## AuCu (Pmma), gallium dopant on a gold site, 1/16 substitution
SG4 results
average DOS within approximately ±0.4 eV of the Fermi level: 0.301 states/eV per atom

## Ni7Zn3 (C2/m)
DFT-PBEsol results
remark: without LO-TO splitting
maximum zone-center phonon frequency (no LO-TO splitting): 288 cm-1

## Bi2CaO6Ti (R3)
DFT-PBEsol results
theoretical largest spacing between adjacent energy levels near the Fermi level: 2.830 eV
theoretical electronic gap between occupied and empty levels: 2.830 eV

## silver(I) tetrafluoroborate (AgBF4) (Cmcm), oxygen dopant on a fluorine site (site 1 of 2), 1/24 substitution
DFT-r2SCAN results
a-axis length: 6.947 Å
cell parameter along the b axis: 6.334 Å
lattice parameter c: 7.071 Å
mean distance between the dopant and the closest atom: 1.420 Å
volume change per atom: -2.235 %

## Au2Ag7 (P-62m), (10-10) surface, 6.9 Å film
DFT-r2SCAN results
surface formation energy: 0.93 J/m²

## Mn5Si3-type Si3Y5, niobium dopant on a silicon site, 1/12 substitution
DFT-HSE06 results
average DOS within approximately ±0.4 eV of the Fermi level: 0.470 states/eV per atom

## Au3Ag (P-6m2), (11-20) surface, 8.6 Å film
DFT-r2SCAN results
average DOS within approximately ±0.2 eV of the Fermi level: 0.308 states/eV per atom

## C4Ge3Si5Sn2 (Cm), phosphorus dopant on a germanium site (next to 4 Si), with 16.7% phosphorus
DFT-r2SCAN results
average DOS within approximately ±0.4 eV of the Fermi level: 0.157 states/eV per atom

## Co4Ge6Mn (I-42m)
DFT-HSE06 results
magnetic moment: 0.50 μB/atom

## Nb2W(001) surface (I4/mmm), 14.6 Å slab
DFT-PBEsol results
work function φ: 3.95 eV

## CrNi3Pt4 (C2/m)
r2SCAN+rVV10 results
average DOS within approximately ±0.4 eV of the Fermi level: 0.964 states/eV per atom
spin polarization near the Fermi level: -27.81 %
largest local spin magnetic moment μ_spin: 2.864 μB

## Ni3Pt4Si8Ti (Pm), neutral antisite nickel on the platinum sublattice (site 2 of 4), 32-atom simulation cell
DFT-HSE06 results
average DOS within approximately ±0.4 eV of the Fermi level: 0.292 states/eV per atom

## TiW(010) surface (Cmme), 9.1 Å slab
DFT-r2SCAN results
mean nearest-neighbour (NN) spacing: 2.672 Å
slab thickness between the outermost nuclei: 6.881 Å
shortest interatomic contact: 2.629 Å

## MgPb3S4 (R-3m)
DFT (LDA) results
direction-averaged hole mass mh (harmonic mean): 0.187 mₑ

## TaCo (Cmcm), (110) surface, 4.2 Å film
r2SCAN+SOC results
theoretical band gap: 0.00 eV

## indium(II) iodide (InI2), (001) thin film, ~11 Å thick
HSE12 results
CBM depth below vacuum: 3.70 eV